Simulation summary

PBEsol predicts that tetragonal LaCdAsO (P4/nmm, #129) (lattice fixed to that of LaZnAsO) has a lowest Γ-point phonon frequency excluding acoustic modes (imaginary reported as negative) of 72.12 cm-1. r2SCAN gives cubic CsTaN₂ (Fd3̄m, #227) (lattice fixed to that of CsVN₂) a lowest Γ-point phonon frequency excluding acoustic modes (imaginary reported as negative) of -332.9 cm-1. r2SCAN gives monoclinic YAgSe₂ (C2/m, #12) (+1% (010) biaxial strain) a lowest Γ-point phonon frequency excluding acoustic modes (imaginary reported as negative) of 44.91 cm-1, a mean electronic dielectric constant ε∞ of 6.875 and a n∞ (orientational average) of 2.622. MEAM (force field) gives alpha-Ti (P6₃/mmc, #194) (+0.5% [112̄0] uniaxial strain) a lowest Γ-point phonon frequency excluding acoustic modes (imaginary reported as negative) of 170.5 cm-1. MACE-MPA-0 (machine-learned potential) predicts that tetragonal BeCuAgGeS₄ (I4̄, #82) (lattice fixed to that of BeCuAgGeSe₄) has a lowest Γ-point phonon frequency excluding acoustic modes (imaginary reported as negative) of 46.73 cm-1. r2SCAN predicts that rhombohedral Ba₂SbBr (R3̄m, #166) has a lowest Γ-point phonon frequency excluding acoustic modes (imaginary reported as negative) of 60.77 cm-1, an isotropic average of the lattice thermal conductivity tensor at 300 K of 1.180 W m-1 K-1, a lattice thermal conductivity perpendicular to the c axis at 300 K of 1.399 W m-1 K-1, a phonon thermal conductivity along the c-axis at 300 K of 0.740 W m-1 K-1 and an isotropic average of the lattice thermal conductivity tensor at 300 K in the absence of isotopic disorder of 1.184 W m-1 K-1. PBEsol predicts that orthorhombic La₆Cu₃Ni (Amm2, #38) (ε = +1% along [010], all other strain components zero) has a lowest Γ-point phonon frequency excluding acoustic modes (imaginary reported as negative) of -34.18 cm-1. PBEsol predicts that monoclinic Au₂Ag₈InSb (C2/m, #12) (at 10 GPa) has a lowest Γ-point phonon frequency excluding acoustic modes (imaginary reported as negative) of 62.82 cm-1. PET-MAD-S 1.6 (machine-learned potential) predicts that ScGaN2 (Cm) has a lowest Γ-point phonon frequency excluding acoustic modes (imaginary reported as negative) of 135.7 cm-1. vdW-DF-cx gives orthorhombic MoPt₂ (Immm, #71) (+1.6% (100) biaxial strain) a lowest Γ-point phonon frequency excluding acoustic modes (imaginary reported as negative) of 102.4 cm-1. PBEsol+U predicts that cubic Zn₆ZrO₈ (Fm3̄m, #225) has a lowest Γ-point phonon frequency excluding acoustic modes (imaginary reported as negative) of 50.11 cm-1, a mean electronic dielectric constant ε∞ of 5.029, a n∞ (orientational average) of 2.243 and a Δn (ne − no) of 0.000. MACE-MPA-0 (machine-learned potential) predicts that eta-AuSn4 (Ccce) (-1.6% uniaxial strain along [001]) has a lowest Γ-point phonon frequency excluding acoustic modes (imaginary reported as negative) of 17.10 cm-1. PBEsol gives orthorhombic V₅Pd (Cmmm, #65) a lowest Γ-point phonon frequency excluding acoustic modes (imaginary reported as negative) of 141.3 cm-1, a λep of 0.455 and a 300 K electron mean free path of 4.258 nm. PBEsol predicts that rhombohedral Nb₂V₃Al (R3̄m, #166) ((112̄0) biaxial strain, ε∥ = +2.4%, ε⊥ = 0) has a lowest Γ-point phonon frequency excluding acoustic modes (imaginary reported as negative) of 130.2 cm-1. PET-MAD-S 1.6 (machine-learned potential) gives InGaBSb3 (Cm) a lowest Γ-point phonon frequency excluding acoustic modes (imaginary reported as negative) of 56.18 cm-1. HSE06 predicts that 2H-Si₀.₅Ge₀.₅ has a lowest Γ-point phonon frequency excluding acoustic modes (imaginary reported as negative) of 77.05 cm-1.